First-principles data

MgCaS$_{2}$ (space group P4/mmm) by DFT-PBEsol -> E$_{f}$ -1.79 eV/atom